First-principles data

With harmonic transition-state theory on optB88-vdW//rev-vdW-DF2, we obtain for the reaction Ti(N(CH3)2)2Cl2* → Ti(N(CH3)2)Cl2* + N(CH3)2* on Si-terminated C54-TiSi2(111) precovered with 5.1 I per nm² (1.36 nm² cell) (remark: the same calculation in rev-vdW-DF2 missed its lab check on clean surfaces' barriers; the surface itself rearranges; only an estimate, as no saddle converged; may be too fast, as any rise to the separated fragments isn't counted) a log10 kf(200 °C) in s⁻¹ of 1.1, a log10 kf(300 °C) in s⁻¹ of 2.8 and a log10 kf(400 °C) in s⁻¹ of 4.0.
Calculations on the reaction Ru(Me-amd)* → Ru* + Me-amd* on Al/Ru-terminated RuAl(110) (Me-amd: N,N'-dimethylacetamidinate) with harmonic transition-state theory on RPBE//rev-vdW-DF2 yield a log10 kf(200 °C) in s⁻¹ of -1.0, a log10 kf(300 °C) in s⁻¹ of 1.1, a log10 kf(400 °C) in s⁻¹ of 2.6 and a lg(k_rev/s⁻¹) at 300 °C, site-normalised, unit coverages of 7.3.
With harmonic transition-state theory on rev-vdW-DF2, we obtain for the dissociation of adsorbed CH3CH(CH3)OH into CH3C(CH3)OH* and H* on Ru(0001) bearing 1.3 hexafluoroacetylacetonate per nm² (1.59 nm² cell, hfac: hexafluoroacetylacetonate) (remark: this method missed its lab check on clean surfaces' barriers; may be too fast, as any rise to the separated fragments isn't counted) a log10 kf(200 °C) in s⁻¹ of 4.3, a log10 kf(300 °C) in s⁻¹ of 5.8 and a log10 kf(400 °C) in s⁻¹ of 6.8.
With harmonic transition-state theory on rev-vdW-DF2, we obtain for the reaction N2H4* → 2 NH2* on Rh(111) precovered with 1.9 (MeCp) per nm² (1.57 nm² cell) (remark: this method missed its lab check on clean surfaces' barriers) a log10 kf(200 °C) in s⁻¹ of 9.1, a log10 kf(300 °C) in s⁻¹ of 9.6, a log10 kf(400 °C) in s⁻¹ of 10.0 and a lg(k_rev/s⁻¹) at 300 °C, site-normalised, unit coverages of -2.0.
With harmonic transition-state theory on RPBE//rev-vdW-DF2, we obtain for the reaction MoCp(CO)2(NO)* → Mo(cyclo[CCHCHCHCH])(CO)2(NO)* + H* on Mo(110) precovered with 11.4 O per nm² (1.75 nm² cell) (remark: the layer rearranges into a higher form than its reference, and a lower one may exist; the layer has a lower arrangement that the search missed; may be too fast, as any rise to the separated fragments isn't counted) a log10 kf(200 °C) in s⁻¹ of 0.9, a log10 kf(300 °C) in s⁻¹ of 3.1 and a log10 kf(400 °C) in s⁻¹ of 4.6.
Calculations on the reaction CH3OH* → CH3* + OH* on Ir(111) precovered with 1.9 hfac per nm² (1.61 nm² cell, hfac: hexafluoroacetylacetonate) with harmonic transition-state theory on RPBE//rev-vdW-DF2 (remark: the reactant is unbound in this method, so this means little) yield a log10 kf(200 °C) in s⁻¹ of -10.6, a log10 kf(300 °C) in s⁻¹ of -6.5 and a log10 kf(400 °C) in s⁻¹ of -3.5.
Calculations on the reaction Ni(iPr-amd)2* → Ni(iPr-amd)* + iPr-amd* on Al/Ni-terminated NiAl(110) (iPr-amd: N,N'-diisopropylacetamidinate) with harmonic transition-state theory on rev-vdW-DF2 (remark: this method missed its lab check on barriers) yield a log10 kf(200 °C) in s⁻¹ of 10.8, a log10 kf(300 °C) in s⁻¹ of 11.2, a log10 kf(400 °C) in s⁻¹ of 11.4 and a lg(k_rev/s⁻¹) at 300 °C, site-normalised, unit coverages of -2.5.
Calculations on the reaction HfCp2Cl2* + H* → HfCpCl2* + CpH* on Hf/N-terminated HfN(100) with harmonic transition-state theory on rev-vdW-DF2 (remark: this method missed its lab check on barriers; a lower minimum lies just before the saddle; only an estimate, as no saddle converged) yield a log10(kf/s⁻¹) at 200 °C, per site at unit coverages of 2.2, a log10(kf/s⁻¹) at 300 °C, per site at unit coverages of 3.9 and a log10(kf/s⁻¹) at 400 °C, per site at unit coverages of 5.1.